Simulation summary

monoclinic C$_{18}$H$_{17}$ClFNOS [P2$_{1}$, #4]; r²SCAN+rVV10; mean Bader basin volume (F): 16.6 Å³
Zr2O [P-3m1]; r²SCAN; mean Bader basin volume (Zr): 18.6 Å³; mean Bader basin volume (O): 11.1 Å³
trigonal RbYHgI$_{6}$ [P312, #149]; r²SCAN+rVV10; mean Bader basin volume (Rb): 30.3 Å³; mean Bader basin volume (Y): 16.0 Å³; mean Bader basin volume (Hg): 23.1 Å³; mean Bader basin volume (I): 53.9 Å³
orthorhombic Ni$_{3}$Pd$_{3}$Sn$_{2}$ [Pmmm, #47]; r²SCAN; mean Bader basin volume (Ni): 12.0 Å³; mean Bader basin volume (Pd): 16.1 Å³; mean Bader basin volume (Sn): 15.3 Å³